First-principles data

Al2CoRu (space group Cmmm, #65) was studied in SG4, where its compression modulus equals 203 GPa.
Pd3Au2Al (space group Cmmm) was studied in DFT-PBEsol, where its compression modulus equals 182 GPa.
Within PET-OMat-S (machine-learned potential), AlNiRuNb (space group I-4m2, #119) is found to have a compression modulus of 196 GPa.
Pd7Pt3 (space group C2/m, #12) was studied in EAM (force field), where its compression modulus equals 247 GPa.
Within PET-OMat-S (machine-learned potential), Ag3NiHf2 (space group P4mm, #99) is found to have a compression modulus of 127 GPa.
Within DFT-PBEsol, ordered AlP0.5As0.5 (space group R-3m, #166) is found to have a compression modulus of 98 GPa.
NiCoFe10Mn2 (space group Amm2, #38) was studied in MACE-MPA-0 (machine-learned potential), where its compression modulus equals 127 GPa.
Ga2Pt3Ca (space group P6/mmm, #191) was studied in DFT-PBEsol, where its compression modulus equals 152 GPa.
Au4W (space group I4/m, #87) was studied in EAM (force field), where its compression modulus equals 160 GPa.
Within PET-OMAD-S+D3(BJ) (machine-learned potential), Hf6In2S (space group Fm-3m) is found to have a compression modulus of 113 GPa.
Mg2HfZn3 (space group P4/mmm) was studied in DFT-PBEsol, where its compression modulus equals 73 GPa.
Within SevenNet-l3i5 (machine-learned potential), Sn2Ni3 (space group R-3m, #166) is found to have a compression modulus of 117 GPa.
Within MACE-MPA-0 (machine-learned potential), Sn2NiRuTa2 (space group I-42d, #122) is found to have a compression modulus of 184 GPa.
Within DFT-PBEsol, Sc2InGaO6 (space group R-3) is found to have a compression modulus of 146 GPa.
Zn2TlCsSb2 (space group P-3m1, #164) was studied in PET-OMat-S (machine-learned potential), where its compression modulus equals 22 GPa.
Ga6YCa2 (space group P6/mmm, #191) was studied in DFT-PBEsol, where its compression modulus equals 49 GPa.